Simulation summary

| Compound | Space group | Case | Functional | Remark | Result |
|---|---|---|---|---|---|
| BaRhO₆I | P312 | neutral native rhodium interstitial, 27-atom cell, from the pure elements | PET-OMat-S (machine-learned potential) | - | formation energy 2.59 eV |
| ordered HfS₀.₇₅Se₀.₇₅Te₀.₅ | P3m1 | neutral hafnium vacancy (site 1 of 4), 36-atom cell, from the pure elements | TM | doubtful: it includes the strain energy of another functional's geometry | formation energy 7.47 eV |
| Sn₂Se₃ (tin sesquiselenide) | R3̄c | (0001) slab, 6.5 Å film | r2SCAN+D3(BJ) | - | electron affinity 4.43 eV |
| HgPtCl6 | C2/m | sheet, 1 layer | r²SCAN | doubtful: it includes the strain energy of another functional's geometry | formation energy -0.60 eV per atom |
| Ba₄TeI₄(110) surface | C2/m | 9.2 Å film | r²SCAN | - | surface energy 0.39 J/m² |
| intermetallic MoRu₂Ni₂(110) surface | I4mm | 5.5 Å film | HSE06 | doubtful: it includes the strain energy of another functional's geometry | surface energy 2.64 J/m² |
| Pb8S5Se3 | Pmm2 | neutral Pb vacancy (site 2 of 8), 32-atom cell, from the pure elements | PBEsol | - | formation energy 2.24 eV |
| B-V2O5 | C2/c | Si substituting for V, 1 in 8 | PBEsol | - | net spin moment of the cell 0.999 μB; largest spin moment on one atom 0.407 μB |
| intermetallic Sr₅Au₂Sn₅ | C2/m | neutral strontium on the tin site (8-fold site), 36-atom cell, from the pure elements | HSE06 | doubtful: it includes the strain energy of another functional's geometry | formation energy 1.07 eV |
| ScHf4Rh5 | P4/mmm | (101) surface, 12.6 Å film | r²SCAN | - | work function 3.69 eV |
| BeZnSe2 | Pmc21 | (010) surface, 19.8 Å film | LDA | doubtful: it includes the strain energy of another functional's geometry | surface energy 0.54 J/m² |
| intermetallic Mg₅Hf₃(110) surface | P4/mmm | 6.6 Å film | r²SCAN | - | mean distance to the nearest neighbour 3.074 Å; distance between the film's outermost nuclei 4.433 Å; shortest distance between two atoms 2.999 Å |
| Ti₄Pt₃NiGe₄ (titanium platinum nickel germanide) | P4̄m2 | substitutional arsenic on the germanium site (4-fold site), 1 in 16 | HSE06 | doubtful: it includes the strain energy of another functional's geometry | substitution energy 0.45 eV |
| K2MgSnTe4 | I-42m | Ca substituting for K, 1 in 8 | HSE06 | - | calculated widest gap near the Fermi level 1.388 eV; calculated gap between filled and empty levels 0.000 eV |
| intermetallic MnCo₄(110) surface | I4/m | 3.9 Å film | r²SCAN | - | density of states within about 0.2 eV of the Fermi level 0.689 states/eV per atom; spin polarisation near the Fermi level -65.58 %; largest spin moment on one atom 3.569 μB |
| ordered Sr₀.₅Ca₀.₅Pd₂In | P6̄m2 | neutral strontium vacancy, 32-atom cell, from the pure elements | PBEsol | doubtful | formation energy 3.35 eV |
| intermetallic Ag₂Cu₃In | P3m1 | substitutional magnesium on the silver site (site 3 of 4), 1 in 16 | r²SCAN | - | density of states within about 0.4 eV of the Fermi level 0.303 states/eV per atom |
| YRu₂Ge₂ (yttrium ruthenium germanide) | I4/mmm | (100) slab, 4.2 Å film | r²SCAN | - | density of states within about 0.2 eV of the Fermi level 0.977 states/eV per atom |
| intermetallic ScV₄Ru₅(110) surface | P4/mmm | 6.4 Å film | HSE06 | - | work function 4.59 eV |
| Be₂ZnCd₂SSe₄ | Cm | - | HSEsol | doubtful: it includes the strain energy of another functional's geometry | energy of mixing from Be2Cd3SSe4 and Be2Zn3SSe4 in the Imm2 structure 5.644 meV/atom |
| Au₂GaTe₃ (gold gallium telluride) | Cc | (010) slab, 19.7 Å film | PBEsol | - | surface energy 0.34 J/m² |
| ScCrO₄ (scandium chromium oxide) | Cmcm | substitutional manganese on the chromium site, 1 in 6 | r²SCAN | - | density of states within about 0.4 eV of the Fermi level 0.276 states/eV per atom; spin polarisation near the Fermi level 99.91 %; net spin moment of the cell 7 μB; largest spin moment on one atom 1.506 μB |
| CaFe₃O₅ (calcium iron oxide) | Cmcm | - | PBEsol | doubtful | formation energy -1.61 eV per atom |
| intermetallic TaW₂Mo₈(110) surface | C2/m | 4.1 Å film | r²SCAN | - | mean distance to the nearest neighbour 2.453 Å; distance between the film's outermost nuclei 3.149 Å; shortest distance between two atoms 2.375 Å |
| intermetallic MoCo₅PtAl | Amm2 | - | r²SCAN | doubtful | density of states within about 0.4 eV of the Fermi level 0.921 states/eV per atom; spin polarisation near the Fermi level -37.43 %; largest spin moment on one atom 1.446 μB |
| InAlO3 | R3c | (11-20) surface, 10.3 Å film | PBEsol | - | ionization potential 6.65 eV |
| HfSi₂ (hafnium disilicide) | P6₂22 | (0001) slab, 11.3 Å film | r²SCAN | - | surface energy 1.86 J/m² |
| Ti₂W₂CoPt₃Si₈ | C2/m | - | PBEsol | doubtful: the cell and its end members may not have kept one structure | energy of mixing from TiWPt2Si4 and TiWCo2Si4 in the P2/m structure 2.163 meV/atom |
| Ag₅Se₄ (silver selenide) | I4/m | substitutional gold on the silver site (6-fold site), 1 in 15 | optPBE-vdW | doubtful: it includes the strain energy of another functional's geometry | substitution energy 0.12 eV |
| Ti5Ru3 | P4/mmm | (110) surface, 8.6 Å film | r2SCAN+SOC | doubtful: it includes the strain energy of another functional's geometry | surface energy 2.37 J/m² |
| YHBrI | - | neutral hydrogen vacancy in a sheet, 36-atom cell | vdW-DF2 | doubtful | electron affinity 3.75 eV |
| Ra2CaWO6 | Fm-3m | (110) surface, 9.0 Å film | r²SCAN | - | surface energy 1.12 J/m² |